First-principles data

orthorhombic NbO₄Sc (Cmcm, #63) by MPB, on r²SCAN with the gap of HSE06 => minimum pitch between two waveguides at 450 nm 588 nm
orthorhombic Bi₂InO₇Ta (Imma, #74), gap: G0W0, wavelength: 450, height: 90 by MPB, on r²SCAN with the gap of G₀W₀@r²SCAN => minimum pitch between two waveguides at 450 nm 526 nm
cubic Ba₂O₆TaY by MPB, on r²SCAN with the gap of HSE06 => minimum pitch between two waveguides at 450 nm 787 nm
1:2 ordered perovskite Ba₃MgO₉Ta₂, gap: own, wavelength: 450, height: 90 by MPB, on r²SCAN with the gap of VASP's r²SCAN => minimum pitch between two waveguides at 450 nm 668 nm
trigonal Nb₄O₁₅Sr₅ (P3̄m1, #164) by MPB, on r²SCAN with the gap of HSE06 => minimum pitch between two waveguides at 450 nm 679 nm
cubic perovskite O₃SrZr by MPB, on r²SCAN with the gap of HSE06 => minimum pitch between two waveguides at 450 nm 829 nm
Ba3B2N4 (P212121) by MPB, on r²SCAN with the gap of HSE06 => minimum pitch between two waveguides at 450 nm 641 nm
tetragonal perovskite O₃SnSr by MPB, on r²SCAN with the gap of HSE06 => minimum pitch between two waveguides at 450 nm 874 nm
SrLaGaO4 (Cmcm) by MPB, on r²SCAN with the gap of HSE06 => minimum pitch between two waveguides at 450 nm 795 nm
cubic Ga₅La₃O₁₂ (Ia3̄d, #230) by MPB, on r²SCAN with the gap of HSE06 => minimum pitch between two waveguides at 450 nm 889 nm
Sr2MgWO6 (I4/m) by MPB, on r²SCAN with the gap of HSE06 => minimum pitch between two waveguides at 450 nm 731 nm
monoclinic BiO₆Sr₂Ta (C2/m, #12) by MPB, on r²SCAN with the gap of HSE06 => minimum pitch between two waveguides at 450 nm 615 nm